CaMnSb2 (P4/nmm) by TASK (remark: not the ground state; doubtful) -> density of states within about 0.4 eV of the Fermi level 0.270 states/eV per atom
SrScSn (P4/nmm) by r2SCAN meta-GGA -> computed band gap 0.0 eV
Y2IrIn (P4/mmm) by DFT (PBEsol) -> elastic constant C33 85.20 GPa, elastic constant C44 51.50 GPa, Poisson's ratio (Hill average) 0.352, longitudinal speed of sound in a polycrystal 3.698 km/s, transverse speed of sound in a polycrystal 1.768 km/s, elastic Debye temperature 209.4 K
HfPt2NiSi4 (Pm), Ag at the Pt position (9-fold site), 1-in-8 replacement by PET-OMAD-S (machine-learned potential) -> substitution energy 1.8 eV
Sr2IrNiO6 (I4/m), (100) surface, 8.2 Å film by r²SCAN+rVV10 -> work function 5.1 eV
Y3Sc4N7 (Imm2), Si substituting for N (site 3 of 7), 1 in 14 by DD-PBE0 (remark: doubtful: the moment doesn't fit the electron count, so bands are partly filled on this k-mesh) -> computed gap between filled and empty levels 0.000 eV, net spin moment of the cell 0.748 μB, largest spin moment on one atom 0.135 μB
Ti6Co5Cu (Immm), (001) slab, 18.8 Å thick film by r2SCAN meta-GGA (remark: doubtful) -> density of states within about 0.2 eV of the Fermi level 0.664 states/eV per atom, spin polarisation near the Fermi level 27.99 %, largest spin moment on one atom 1.443 μB
LaHfSbO6 (P312), (11-20) slab, 5.4 Å thick film by DFT (PBEsol) -> ionization energy 6.6 eV
InGa2P2Sb (Cm) by DFT (PBEsol) -> lowest optical phonon at the zone centre (negative if imaginary) 59.15 cm⁻¹
Cu2SiTe3 (Cm) by BEEF-vdW -> density of states within about 0.4 eV of the Fermi level 0.217 states/eV per atom
ordered Cd0.25Zn0.75S0.25Te0.75 (Pm), neutral missing S atom (next to 2 Cd and 2 Zn), pure-element reservoirs, 32-atom supercell by DFT-LDA (remark: doubtful: it includes the strain energy of another functional's geometry) -> formation energy 3.6 eV
CsSrBiBr6 (P312), (11-20) slab, 7.6 Å thick film by HSE06 hybrid DFT (remark: doubtful: it includes the strain energy of another functional's geometry) -> surface energy 0.1 J/m²